When the neutral point defect In_Ti in Hf2InNTi (P4/mmm) (30-atom cell) is calculated with r2SCANh, the calculated E_gap (HOMO-LUMO) is 0.000 eV.

We ran TM on Cu2GeSeTe2 (Imm2) and found that its D(E) averaged from about 0.2 eV below to about 0.2 eV above E_F is 0.237 states/eV per atom.

When MgYZn (P-62m) is calculated with PET-OMAD-S (machine-learned potential), the cell volume per atom is 21.9 Å³ per atom.

When Au2Ni6Pb3Sn9 (Pm) is calculated with PBEsol, the cell volume per atom is 20.2 Å³ per atom.